Task: estimate the B3LYP-D4/C-PCM with 12 explicit outer waters result for aqueous [Hg(C3H3O4)(H2O)4]⁺ (trigonal bipyramidal, singlet, ligand bound by 1 carboxyl O, protonated at carboxyl O; ligand, in any protonation state: malonate).
Answer: average distance from mercury to the coordinated carboxyl oxygen 2.196 Å, average Hg–O$_w$ bond distance 2.453 Å, no. of H-bonds donated to outer H₂O 8 and number of solute–outer water hydrogen bonds with the solute as acceptor 7